WTa intermetallic [P21/m, monoclinic] was studied in PBE, where its calculated band gap E_g equals 0.0 eV. Within PBE, AgCu11Al4 [P-4m2] (at 9 GPa) is found to have a calculated band gap E_g of 0.0 eV. Within PBE, the magnesium niobium carbide MgNbC2 [P4/mmm, tetragonal] is found to have a calculated band gap E_g of 0.0 eV. Within PBE+D3(BJ), Se2 Si1 [Ibam, orthorhombic] (-3.6% axial strain along [001] at fixed cross-section) is found to have a calculated band gap E_g of 1.4 eV. Experiment gives unstrained Se2 Si1 (phase not stated) a band gap of 2.4 eV. Within mBJ, Al3 As2 P1 [Imm2, orthorhombic] is found to have a calculated band gap E_g of 2.2 eV. the barium tin titanium oxide Ba2SnTiO6 [P4/mmm, tetragonal] was studied in HSE06, where its calculated band gap E_g equals 3.1 eV. Ni2Cu3 [I4/mmm] (+3% uniaxial strain along [110]) was studied in PBEsol, where its calculated band gap E_g equals 0.0 eV. the gallium scandium nitride GaSc2N3 [P-3m1, trigonal] was studied in PBE, where its calculated band gap E_g equals 0.8 eV. Within LDA, Ca1 S1 Se1 Zn1 [P3m1, trigonal] is found to have a calculated band gap E_g of 1.8 eV. hexagonal CdS was studied in LDA (VWN), where its calculated band gap E_g equals 0.9 eV. In experiments on it, the band gap is 2.42 eV (wurtzite, at Γ). AlNbO4 [P-4m2] (at 5 GPa) was studied in GW (G₀W₀@PBEsol), where its calculated band gap E_g equals 3.7 eV. A sheet of GeSnS2Se2 (-2.4% uniaxial strain along a shortest lattice vector) was studied in r2SCAN, where its calculated band gap E_g equals 0.4 eV. Within GW (G₀W₀@PBE), the hafnium tin oxide HfSnO4 [Cmmm, orthorhombic] (uniaxial [001] strain of -1.2%) is found to have a calculated band gap E_g of 4.1 eV. Ni1 P4 Si3 [I-42m, tetragonal] (P = 6 GPa) was studied in GW (G₀W₀@PBEsol), where its calculated band gap E_g equals 0.5 eV. Within GW (G₀W₀@PBE), InAl3N4 [P3m1] (-1% biaxial strain in the (0001) plane) is found to have a calculated band gap E_g of 2.5 eV. cubic SrTiO3 was studied in LDA, where its calculated band gap E_g equals 1.8 eV. Experiment gives SrTiO3 (Pm-3m) a band gap of 3.25 eV (cubic perovskite).